Calculated properties

According to MACE-MPA-0 (machine-learned potential), Sn8Cu5Au3 (space group Pm, no. 6) has a formation enthalpy of -0.09 eV per atom.